When oxygen vacancy (V_O) close to the interface between amorphous Al2O3 and amorphous InGa3Zn2O8 (0.4 Å into the amorphous Al2O3 from interface 2, at a site bonded to 2 Al + 1 Ga + 1 In) is calculated with HISS (remark: one site in one model; one charge is only metastable; includes a wider rearrangement of the stack; not converged with the cell's size; a lower structure may be missing; the same calculation in HSE06 missed its lab check), the (+2/+1) charge transition level above the a-InGa3Zn2O8 VBM is 5.54 eV.
When a near-interface Ga vacancy in an a-HfO2/a-InGa3Zn2O8 stack (3.0 Å into the amorphous InGa3Zn2O8 from interface 1) is calculated with TASK (remark: one site in one model; a metastable level in HSE06; the glass itself may hold the carrier; includes a wider rearrangement of the stack; the same calculation in HSE06 missed its lab check), the (0/-1) charge transition level above the a-InGa3Zn2O8 VBM is 1.82 eV.